Calculated properties

α-cristobalite SiO$_{2}$(101) surface with 4.9 single silanol groups per nm², C atom (in C3H11AlNO3; bonded to 3 H and N; one of 3 alike) of the adsorbed product of the step O-AlH2(NMe3)* + O3 → O-AlH(NMe3)(OOOH)* (earlier: AlH3(NMe3) binds at O-H and loses H as H2), coverage 0.61 per nm²; r2SCAN+rVV10 (remark: the product may have lower forms); bond length C-H: 1.09 Å; bond length C-N: 1.48 Å; height above the adsorbate-free surface's top heavy atom: 1.9 Å